Simulation summary

PbPdTi (I-4c2, no. 120)
functional: r2SCAN meta-GGA
theoretical density: 10.02 g/cm3
formation energy with respect to competing phases: 100 meV atom⁻¹
cohesive energy per atom: 4.15 eV/atom
electronic density of states at the Fermi level N(E<sub>F</sub>): 0.41 per eV per atom

Cu3Ga3Al (P-3m1)
functional: phonons alone in r2SCAN, at 300 K
electron λ<sub>mfp</sub> (300 K, r2SCAN): 12.6 nm

Rh<sub>2</sub>CaP<sub>2</sub> (001) (I4/mmm, no. 139)
functional: r2SCAN meta-GGA
work function: 2.5 eV

low quartz (SiO<sub>2</sub>)
functional: r2SCAN with the gap of HSE06, with independent particles
largest principal refractive index in the long-wavelength limit: 1.52
WDD single-effective-oscillator energy E<sub>o</sub>: 15.3 eV